Rh$_3$ScH$_2$ (R$\bar{3}$m) by r2SCAN meta-GGA => volume per atom 11 Å³/atom
Sn2Nb2O7 (Fd-3m) by r2SCAN meta-GGA => heat of formation -2.2 eV per atom